Crystal; Space group; Method; Magnetization M [Bohr magnetons per atom]
tetragonal EuZn₂Ga₂; P4/nmm, no. 129; HSE06; 1.40